Within r2SCAN-D4//ωB97X-D3(BJ), the gas-phase dissociative electron attachment e⁻ + iPr-amd → (CH3)2CHNC(CH3)N + iPr⁻ (parent molecule: the neutral radical of the N,N'-diisopropylacetamidinato ligand) (remark: not checked against measurements) is found to have a thermodynamic threshold (T = 0 K) of 3.25 eV.
Within r2SCAN+rVV10+SOC, Pt-site Nb in free-standing 1T-PtSe<sub>2</sub> single layer (remark: such values missed their lab check) is found to have a (+/0) charge transition level above the VBM of 0.45 eV, a (+/0) charge transition level below the CBM of 0.95 eV, a defect level ε(+1/0) with respect to the vacuum level of -5.30 eV, a (0/−) charge transition level above the VBM of 1.52 eV, a (0/−) charge transition level below the CBM of -0.12 eV and a defect level ε(0/-1) with respect to the vacuum level of -4.23 eV.
Within r²SCAN, Rh at an interstitial site (Rh<sub>i</sub>) in Si (total magnetic moment 2 μB for q = +1 and 1 μB for q = 0) (remark: such values missed their lab check) is found to have a full width at half maximum of the emission band at 0 K for electron capture at charge +1 of 0.03 eV.
The reaction P-O + HF → P-F + H-O of one molecule with one P-O bond in glassy phosphosilicate network of composition Si<sub>32</sub>P<sub>4</sub>O<sub>74</sub> with 0.125 P atoms per Si (for cleavage of an individual 1.58 Å P–O bond chosen for a low-lying transition state, target P bearing 4 O, departing O shared by 1 P and 1 Si, bridging angle 137°) was studied in r2SCAN+rVV10 (remark: the glass is a bond-switching model), where its ZPE correction to the energy of the unreacted molecule next to the bond (relative to the free gas and bare glass) equals 0.08 eV and its ZPE correction to the reaction energy (from the gas-phase molecule and pristine glass) equals 0.11 eV.
The reaction O-H* + Hf(MeCp)2Me2 → O-Hf(MeCp)Me2* + MeCpH (Hf(MeCp)2Me2 = dimethylbis(methylcyclopentadienyl)hafnium) at a full inhibitor layer of butanethiol (bound by BuSH + OH* → C4H9S* + H2O; 3.3 per nm²), less one molecule per cell, on amorphous HfO<sub>2</sub> with 6.7 OH/nm² (1.19 nm² periodic slab model) was studied in optB88-vdW//r2SCAN+rVV10 (remark: not checked against measurements; one patch of a glass that a learned potential made), where its reaction energy with the products still adsorbed, referenced to the separated reactants equals -1.35 eV.
Within DD-RSH-CAM, O-site Br (Br<sub>O</sub>) in alpha-NbO<sub>2</sub> in I4<sub>1</sub>/a, tetragonal (16f position, CN = 3 (Nb), average neighbour distance 2.04 Å) (remark: a lower state may be missing; a further charge may be stable; this method missed its lab check) is found to have a most positive stable charge state of 1 e and a lowest thermodynamically stable charge state of 0.00 e.
non-polar orthorhombic (Pbcn) HfO2 with Zr on 25% of the cation sites, with the dopants filling adjacent cation planes in turn, normal to the polar phase's a axis (no external stress, supercell composition Hf<sub>24</sub>Zr<sub>8</sub>O<sub>64</sub>) was studied in r2SCAN+rVV10, where its mean Bader net atomic charge on zirconium equals 2.71 e, its mean Bader net atomic charge on hafnium equals 2.74 e and its mean Bader net atomic charge on oxygen equals -1.37 e.
Within LAK ΔSCF on r2SCAN geometries, an O atom (of a hydroxyl; neighbours Ga at 1.92 Å (which has 5 O), In at 2.14 Å (6 O), In at 2.25 Å (6 O); H at 1.021 Å; 1.02 Å from the defect) at interstitial H (charge +1; as a hydroxyl; nearest metals Ga at 2.4 Å, In at 2.5 Å, Ga at 2.5 Å, In at 2.5 Å and In at 2.6 Å) in amorphous In-Ga oxide (In:Ga = 3:1) (remark: a learned potential made the glass; the structure isn't a minimum in HSE06; without the cell's charged background, about 0.2 eV higher per unit of positive charge) is found to have an O 1s XPS binding energy shift vs. the mean over O atoms in the defect-free film of 1.39 eV.